Computed values

dimerized Si(100) slab (2×1 reconstruction, one terminal H per dimer atom), band of the antisymmetric Mo-Cl stretch of Cl bonded to Mo (the lower in wavenumber of 2 such; one mode per cell) at the reacting site after the step Si-H* + MoCl5 → Si-MoCl4* + HCl, 1.2 nm² surface cell by DFT-PBEsol (remark: the product may have lower forms) → ν̃_harm 365 cm^-1
α-quartz SiO2(0001) with 9.7 geminal silanols per nm², band of the Si-O stretch of OH bonded to Si (mixed with the motion of the slab's own bonds; the lower in wavenumber of 2 such; one mode per cell), 1.4 nm² surface cell by r²SCAN+rVV10 (remark: such values missed their lab check in r2SCAN+rVV10; less sure, as it couples to atoms that were held) → ν̃_harm 905 cm^-1, harmonic wavenumber ν̃ of the deuterated analogue (D instead of H) 901 cm^-1